Computed values

Within r2SCAN+rVV10, a K_i center in paraguanajuatite (bismuth selenide) is found to have a Bader charge of the K atom in charge state +1 of 0.73 e.